Calculations on Co₅Mn₆Ge [Cmmm] with r2SCAN yield a Ge local moment of -0.15 Bohr magnetons.